Simulation summary

| formula | space group | method | result |
|---|---|---|---|
| La2Pd6B | #166 | r2SCAN | lanthanum electric field gradient (Vzz) -4.02 ×10²¹ V/m²; EFG asymmetry (La) 0.00; La quadrupolar coupling magnitude 20.0 MHz; highest La NQR frequency 4.29 MHz; palladium electric field gradient (Vzz) -10.8 ×10²¹ V/m²; EFG asymmetry (Pd) 0.63 |
| Mg8Pt2Ga | C2/m | r2SCAN | gallium electric field gradient (Vzz) 4.07 ×10²¹ V/m²; EFG asymmetry (Ga) 0.94; Ga quadrupolar coupling magnitude 16.8 MHz; highest Ga NQR frequency 9.56 MHz |
| CaLa3Rh8 | #160 | r2SCAN | calcium electric field gradient (Vzz) -0.12 ×10²¹ V/m²; EFG asymmetry (Ca) 0.00; Ca quadrupolar coupling magnitude 0.122 MHz; highest Ca NQR frequency 0.026 MHz |
| La6BiP2Se3 | #12 | r2SCAN+rVV10 | bismuth electric field gradient (Vzz) 3.83 ×10²¹ V/m²; EFG asymmetry (Bi) 0.83; Bi quadrupolar coupling magnitude 39.1 MHz; highest Bi NQR frequency 6.14 MHz; phosphorus electric field gradient (Vzz) 0.48 ×10²¹ V/m²; EFG asymmetry (P) 0.41 |
| Na2Mg2(SO4)3 | #15 | r2SCAN | magnesium electric field gradient (Vzz) 0.41 ×10²¹ V/m²; EFG asymmetry (Mg) 0.20; Mg quadrupolar coupling magnitude 1.95 MHz; highest Mg NQR frequency 0.581 MHz |
| Sc2ZnP | #38 | r2SCAN | zinc electric field gradient (Vzz) 3.64 ×10²¹ V/m²; EFG asymmetry (Zn) 0.32; Zn quadrupolar coupling magnitude 10.7 MHz; highest Zn NQR frequency 3.16 MHz; phosphorus electric field gradient (Vzz) -2.07 ×10²¹ V/m²; EFG asymmetry (P) 0.65 |
| SrAl3 | #194 | r2SCAN | strontium electric field gradient (Vzz) -1.23 ×10²¹ V/m²; EFG asymmetry (Sr) 0.00; Sr quadrupolar coupling magnitude 9.05 MHz; highest Sr NQR frequency 1.51 MHz; aluminum electric field gradient (Vzz) -0.35 ×10²¹ V/m²; EFG asymmetry (Al) 0.84 |
| NaLuRuH6 | F-43m | r2SCAN | sodium electric field gradient (Vzz) 0.00 ×10²¹ V/m²; lutetium electric field gradient (Vzz) 0.00 ×10²¹ V/m²; ruthenium electric field gradient (Vzz) 0.00 ×10²¹ V/m²; hydrogen electric field gradient (Vzz) 0.89 ×10²¹ V/m²; EFG asymmetry (H) 0.24; H quadrupolar coupling magnitude 0.061 MHz |
| Sr2Cu6GaAl | #166 | r2SCAN | strontium electric field gradient (Vzz) -3.85 ×10²¹ V/m²; EFG asymmetry (Sr) 0.01; Sr quadrupolar coupling magnitude 28.4 MHz; highest Sr NQR frequency 4.73 MHz; copper electric field gradient (Vzz) -3.79 ×10²¹ V/m²; EFG asymmetry (Cu) 0.67 |
| CsRbAuF6 | Cm | r2SCAN | cesium electric field gradient (Vzz) -1.71 ×10²¹ V/m²; EFG asymmetry (Cs) 0.19; Cs quadrupolar coupling magnitude 0.142 MHz; highest Cs NQR frequency 0.030 MHz; rubidium electric field gradient (Vzz) 0.85 ×10²¹ V/m²; EFG asymmetry (Rb) 0.01 |
| Cu7Ag | Cmmm | r2SCAN | silver electric field gradient (Vzz) 0.95 ×10²¹ V/m²; EFG asymmetry (Ag) 0.69 |
| VP2O7 | #43 | r2SCAN+U | vanadium electric field gradient (Vzz) 7.07 ×10²¹ V/m²; EFG asymmetry (V) 0.10; V quadrupolar coupling magnitude 8.89 MHz; highest V NQR frequency 1.90 MHz; phosphorus electric field gradient (Vzz) -6.13 ×10²¹ V/m²; EFG asymmetry (P) 0.79 |
| C12H20MnN6O8S2 | C2/m | r2SCAN+rVV10 | manganese electric field gradient (Vzz) -2.95 ×10²¹ V/m²; EFG asymmetry (Mn) 0.04; Mn quadrupolar coupling magnitude 23.5 MHz; highest Mn NQR frequency 7.05 MHz; sulfur electric field gradient (Vzz) 20.9 ×10²¹ V/m²; EFG asymmetry (S) 0.07 |
| Zr5MnBi3 | P-62m | r2SCAN | manganese electric field gradient (Vzz) -3.09 ×10²¹ V/m²; EFG asymmetry (Mn) 0.00; Mn quadrupolar coupling magnitude 24.6 MHz; highest Mn NQR frequency 7.39 MHz |
| Ca2Mg3Pt2In | Cm | r2SCAN | indium electric field gradient (Vzz) -5.33 ×10²¹ V/m²; EFG asymmetry (In) 0.24; In quadrupolar coupling magnitude 99.4 MHz; highest In NQR frequency 16.5 MHz |
| C12H10Cl2CsN2O4 | #2 | r2SCAN+rVV10 | cesium electric field gradient (Vzz) 4.12 ×10²¹ V/m²; EFG asymmetry (Cs) 0.67; Cs quadrupolar coupling magnitude 0.341 MHz; highest Cs NQR frequency 0.070 MHz |
| MgPd8Sb2 | #71 | r2SCAN | magnesium electric field gradient (Vzz) 0.10 ×10²¹ V/m²; EFG asymmetry (Mg) 0.31; Mg quadrupolar coupling magnitude 0.498 MHz; highest Mg NQR frequency 0.147 MHz; antimony electric field gradient (Vzz) 3.20 ×10²¹ V/m²; EFG asymmetry (Sb) 0.90 |
| Y2Pd3Ag4 | #12 | r2SCAN | yttrium electric field gradient (Vzz) 2.05 ×10²¹ V/m²; EFG asymmetry (Y) 0.89 |
| K2Rh2USe6 | #12 | r2SCAN+rVV10 | potassium electric field gradient (Vzz) -2.85 ×10²¹ V/m²; EFG asymmetry (K) 0.23; K quadrupolar coupling magnitude 4.15 MHz; highest K NQR frequency 2.10 MHz; rhodium electric field gradient (Vzz) 0.86 ×10²¹ V/m²; EFG asymmetry (Rh) 0.72 |
| Zr6RuPt | #139 | r2SCAN | ruthenium electric field gradient (Vzz) -7.70 ×10²¹ V/m²; EFG asymmetry (Ru) 0.00; Ru quadrupolar coupling magnitude 85.7 MHz; highest Ru NQR frequency 25.7 MHz |
| SrPtGe2Si | #107 | r2SCAN | strontium electric field gradient (Vzz) 2.63 ×10²¹ V/m²; EFG asymmetry (Sr) 0.00; Sr quadrupolar coupling magnitude 19.4 MHz; highest Sr NQR frequency 3.23 MHz; germanium electric field gradient (Vzz) 10.1 ×10²¹ V/m²; EFG asymmetry (Ge) 0.57 |
| Cs3La2BiSe6 | #12 | r2SCAN+rVV10 | lanthanum electric field gradient (Vzz) 4.91 ×10²¹ V/m²; EFG asymmetry (La) 0.01; La quadrupolar coupling magnitude 24.4 MHz; highest La NQR frequency 5.24 MHz; bismuth electric field gradient (Vzz) -6.52 ×10²¹ V/m²; EFG asymmetry (Bi) 0.04 |
| Cs3InSe3 | #12 | r2SCAN+rVV10 | indium electric field gradient (Vzz) 9.99 ×10²¹ V/m²; EFG asymmetry (In) 0.56; In quadrupolar coupling magnitude 187 MHz; highest In NQR frequency 30.3 MHz |
| Mg6Ir5In | #65 | r2SCAN | indium electric field gradient (Vzz) 6.11 ×10²¹ V/m²; EFG asymmetry (In) 0.18; In quadrupolar coupling magnitude 114 MHz; highest In NQR frequency 19.0 MHz |
| SrPd4In | #216 | r2SCAN | strontium electric field gradient (Vzz) 0.00 ×10²¹ V/m²; palladium electric field gradient (Vzz) -7.32 ×10²¹ V/m²; EFG asymmetry (Pd) 0.00; Pd quadrupolar coupling magnitude 117 MHz; highest Pd NQR frequency 35.1 MHz; indium electric field gradient (Vzz) 0.00 ×10²¹ V/m² |
| LaCoRuO6 | #149 | r2SCAN+U | lanthanum electric field gradient (Vzz) -5.65 ×10²¹ V/m²; EFG asymmetry (La) 0.00; La quadrupolar coupling magnitude 28.1 MHz; highest La NQR frequency 6.03 MHz; cobalt electric field gradient (Vzz) 0.10 ×10²¹ V/m²; EFG asymmetry (Co) 0.00 |
| GdMn2O5 | Pbam | r2SCAN+U | gadolinium electric field gradient (Vzz) 11.9 ×10²¹ V/m²; EFG asymmetry (Gd) 0.31; Gd quadrupolar coupling magnitude 365 MHz; highest Gd NQR frequency 186 MHz |
| VOF | #62 | r2SCAN+U | vanadium electric field gradient (Vzz) -3.98 ×10²¹ V/m²; EFG asymmetry (V) 0.77; V quadrupolar coupling magnitude 5.00 MHz; highest V NQR frequency 1.01 MHz; oxygen electric field gradient (Vzz) 1.44 ×10²¹ V/m²; EFG asymmetry (O) 0.86 |
| Y2AgIn3 | #69 | r2SCAN | silver electric field gradient (Vzz) 6.99 ×10²¹ V/m²; EFG asymmetry (Ag) 0.02 |
| Zr2Ni3 | #43 | r2SCAN | zirconium electric field gradient (Vzz) -3.27 ×10²¹ V/m²; EFG asymmetry (Zr) 0.72; Zr quadrupolar coupling magnitude 13.9 MHz; highest Zr NQR frequency 3.86 MHz |
| Ge2MoF8 | #2 | r2SCAN+U+rVV10 | germanium electric field gradient (Vzz) -20.0 ×10²¹ V/m²; EFG asymmetry (Ge) 0.29; Ge quadrupolar coupling magnitude 95.0 MHz; highest Ge NQR frequency 15.7 MHz; molybdenum electric field gradient (Vzz) 10.5 ×10²¹ V/m²; EFG asymmetry (Mo) 0.49 |
| Sr3AgSn3 | #12 | r2SCAN | silver electric field gradient (Vzz) 7.10 ×10²¹ V/m²; EFG asymmetry (Ag) 0.32 |